Pd6MnTa (P4/mmm, tetragonal) by r²SCAN => mean interband contribution to Im ε between 800 and 2500 nm 20.8, average C_abs/V of a small sphere in water (λ = 700–1350 nm) 2.24 μm² per μm³, average C_abs/V of a small sphere in water (λ = 400–700 nm) 8.9 μm² per μm³